DFT results

Task: estimate the rev-vdW-DF2//r2SCAN+rVV10 result for tricarbonyl(2,3-dimethylbutadiene)ruthenium adsorbed on (0001)-oriented β-Si3N4 surface exposing 6.0 Si-H sites/nm² and 6.0 NH sites/nm² (1.50 nm² cell) (remark: not checked against measurements).
Answer: molecular adsorption energy (negative if bound) -0.54 eV

Task: estimate the rev-vdW-DF2//r2SCAN+rVV10 result for H2 adsorbed on hydroxylated monoclinic ZrO2(-111), with 4.5 bridging OH per nm², carrying the product of O-H* + Ru(cymene)(chd) → O-Ru(cymene)(chd·H)* (1.33 nm² cell) (remark: not checked against measurements).
Answer: molecular adsorption energy (negative if bound) -0.08 eV

Task: estimate the optB88-vdW//r2SCAN+rVV10 result for MoCl5 adsorbed on a full inhibitor layer of (dimethylamino)trimethylsilane (bound by SiMe3(NMe2) + H* → SiC3H9* + C2H7N; 2.5 per nm²), less one molecule per cell, on OH-terminated α-cristobalite SiO2(101) (single silanols, 4.9 OH/nm²) (1.63 nm² cell) (remark: not checked against measurements).
Answer: molecular adsorption energy (negative if bound) -0.98 eV

Q: What does ωB97M-V//r2SCAN+rVV10 give for tetrakis(dimethylamido)hafnium adsorbed on a full inhibitor layer of CF3C2H4SH (bound by CF3C2H4SH + OH* → C3H4SF3* + H2O; 3.3 per nm²) on amorphous HfO2 surface with an OH density of 6.7 nm⁻² (1.19 nm² cell) (remark: not checked against measurements; one patch of a glass that a learned potential made)?
A: The molecular adsorption energy (negative if bound) is -0.89 eV.

Task: estimate the rev-vdW-DF2//r2SCAN+rVV10 result for H2 adsorbed on amorphous WO3 with 4.1 OH per nm² (a model of tungsten's native oxide), carrying the product of MoF6 → MoF5* + F* (1.46 nm² cell) (remark: not checked against measurements; one patch of a glass that a learned potential made; the precursor's own reaction is doubtful).
Answer: molecular adsorption energy (negative if bound) -0.10 eV

Q: What does rev-vdW-DF2//r2SCAN+rVV10 give for RuO4 adsorbed on bare Cu(110) (1.08 nm² cell) (remark: this method missed its lab check on desorption)?
A: The molecular adsorption energy (negative if bound) is -3.35 eV.

Q: What does optB88-vdW//r2SCAN+rVV10 give for Si3H8 adsorbed on p(2×2) asymmetric-dimer structure of clean Ge(100) (1.28 nm² cell) (remark: not checked against measurements)?
A: The molecular adsorption energy (negative if bound) is -0.68 eV.

Q: What does optB88-vdW//r2SCAN+rVV10 give for tricarbonyl(trimethylenemethane)ruthenium adsorbed on a full inhibitor layer of diethyl sulfide (bound by Et2S → C2H5S* + C2H5*; 2.2 per nm²) on bare TiN(100) (1.78 nm² cell) (remark: not checked against measurements)?
A: The molecular adsorption energy (negative if bound) is -1.04 eV.

Q: What does r2SCAN+rVV10 give for MoCl5 adsorbed on a full inhibitor layer of acetic acid (bound by AcOH + OH* → C2H3O2* + H2O; 4.1 per nm²) on a-MoO3 with 4.1 OH/nm² (Mo native oxide model) (1.46 nm² cell) (remark: not checked against measurements; a structure isn't fully relaxed; one patch of a glass that a learned potential made; the reference layer relaxed to a lower form)?
A: The molecular adsorption energy (negative if bound) is -1.07 eV.

Q: What does r2SCAN+rVV10 give for bis(ethylcyclopentadienyl)ruthenium adsorbed on a full inhibitor layer of benzoic acid (bound by PhCOOH → C7H5O2* + ½ H2; 1.9 per nm²) on bare Ru(0001) (1.57 nm² cell) (remark: not checked against measurements)?
A: The molecular adsorption energy (negative if bound) is -0.96 eV.

Task: estimate the r2SCAN+rVV10 result for Mo(CO)6 adsorbed on a full inhibitor layer of octylphosphonic acid (bound by OctPO3H2 → OctPO3H2*; 4.5 per nm²) on amorphous Al2O3 with 7.2 OH per nm² (1.11 nm² cell) (remark: not checked against measurements; one patch of a glass that a learned potential made; the reference layer relaxed to a lower form; the slab has a lower form).
Answer: molecular adsorption energy (negative if bound) -0.52 eV

Q: What does optB88-vdW//r2SCAN+rVV10 give for (tert-butylimido)tris(dimethylamido)tantalum adsorbed on a full inhibitor layer of aniline (bound by aniline → C6H6N* + ½ H2; 2.7 per nm²) on clean tungsten (110) surface (1.48 nm² cell) (remark: not checked against measurements)?
A: The molecular adsorption energy (negative if bound) is -1.18 eV.

Q: What does optB88-vdW//r2SCAN+rVV10 give for H2 adsorbed on Cu2O(100) bearing 5.6 bridging OH per nm², as a model of copper's native oxide, with the product of WF6 reacting at O-H* to give O-WF5* and HF (1.43 nm² cell) (remark: not checked against measurements)?
A: The molecular adsorption energy (negative if bound) is -0.10 eV.

Q: What does rev-vdW-DF2//r2SCAN+rVV10 give for MoCl5 adsorbed on a full inhibitor layer of (dimethylamino)trimethylsilane (bound by SiMe3(NMe2) → SiC5H14N* + ½ H2; 1.9 per nm²) on bare TaN(100) (cubic, distorted) (1.54 nm² cell) (remark: not checked against measurements; its electronic state is in doubt; the ideal slab's distortion is peculiar to this cell)?
A: The molecular adsorption energy (negative if bound) is -5.87 eV.

Task: estimate the r2SCAN+rVV10 result for H2 adsorbed on disordered RuO2 layer on Ru(0001), with 3.8 OH per nm² (a model of ruthenium's native oxide), carrying the product of O-H* + Ru(tmm)(CO)3 → O-Ru(CO)3(tmm·H)* (1.57 nm² cell) (remark: not checked against measurements; one patch of a glass that a learned potential made; the reference surface relaxed to a lower form).
Answer: molecular adsorption energy (negative if bound) -0.12 eV

Q: What does rev-vdW-DF2//r2SCAN+rVV10 give for MoCl5 adsorbed on a full inhibitor layer of ethanol (bound by EtOH → C2H5O* + ½ H2; 5.4 per nm²), less one molecule per cell, on clean cobalt (0001) surface (1.47 nm² cell) (remark: not checked against measurements; the reference layer relaxed to a lower form)?
A: The molecular adsorption energy (negative if bound) is -2.97 eV.

Q: What does HSE06-D3(BJ)//r2SCAN+rVV10 give for MoO2Cl2 adsorbed on Si(100)-(2×1) surface with one NH2 and one H per dimer and all NH2 groups aligned on one side of the row (1.18 nm² cell) (remark: not checked against measurements)?
A: The molecular adsorption energy (negative if bound) is -1.35 eV.

Task: estimate the rev-vdW-DF2//r2SCAN+rVV10 result for bis(cyclopentadienyl)ruthenium adsorbed on amorphous Si2N2O with 1.7 NH2, 3.4 OH and 3.4 NH per nm² (1.18 nm² cell) (remark: not checked against measurements; one patch of a glass that a learned potential made; the slab has a lower form).
Answer: molecular adsorption energy (negative if bound) -0.68 eV

Q: What does rev-vdW-DF2//r2SCAN+rVV10 give for MoO2Cl2 adsorbed on a full inhibitor layer of (dimethylamino)trimethylsilane (bound by SiMe3(NMe2) → SiC3H9* + C2H6N*; 1.1 per nm²) on Mo(110), with half a layer of O in threefold hollows (2×1) (1.82 nm² cell) (remark: not checked against measurements; the inhibitors move aside, over an unknown barrier)?
A: The molecular adsorption energy (negative if bound) is -2.09 eV.

Task: estimate the HSE06-D3(BJ)//r2SCAN+rVV10 result for MoO2Cl2 adsorbed on a full inhibitor layer of butylphosphonic acid (bound by BuPO3H2 → PC4H10O3* + H*; 2.8 per nm²), less one molecule per cell, on (0001) surface of wurtzite CoO bearing 5.7 bridging OH groups per square nanometre, representing cobalt native oxide (1.40 nm² cell) (remark: not checked against measurements; includes a rearrangement of the surface).
Answer: molecular adsorption energy (negative if bound) -2.14 eV

Task: estimate the optB88-vdW//r2SCAN+rVV10 result for H2 adsorbed on AlN(0001), with NH2 on three in four of the top Al atoms and NH3 on the rest, carrying the product of Ru(dmbd)(CO)3 → Ru(dmbd)(CO)2* + CO (1.00 nm² cell) (remark: not checked against measurements; the polar slab has an unscreened field; the precursor's own reaction is doubtful).
Answer: molecular adsorption energy (negative if bound) -0.12 eV

Q: What does ωB97M-V//r2SCAN+rVV10 give for (tert-butyl)phosphine adsorbed on Cl-terminated Si0.5Ge0.5(100)-(2×1) (one Cl per dimer atom) (1.22 nm² cell) (remark: not checked against measurements; a lower, reacted state exists; one random arrangement of the alloy)?
A: The molecular adsorption energy (negative if bound) is -0.33 eV.